{"compound": "Mg (10-10) on Ag2GeO3 (010)", "method": "r²SCAN+rVV10", "minimum atom–atom distance between film and substrate [Å]": 1.91, "interface dipole [eV]": -1.26}
{"compound": "hexagonal Tm10In3Bi3", "space_group": "P-62m", "method": "r2SCAN", "incompressibility [GPa]": 66}